Simulation summary

We ran r²SCAN+rVV10 on a free-standing (011) film of 3 cation layers cut from antipolar orthorhombic (Pbca) Hf0.5Zr0.5O2 (indexed on a 10.0 × 5.2 × 5.1 Å cell, Hf and Zr in alternate planes, bare) (remark: not checked against measurements; the film left that phase as it relaxed, and what it became depends on the search) and found that its mean surface M–(μ_2-O) bond distance is 1.97 Å, its average Bader charge of surface O_2c is -1.24 e, its mean surface M–(μ_3-O) bond distance is 2.14 Å and its average Bader charge of surface O_3c is -1.32 e.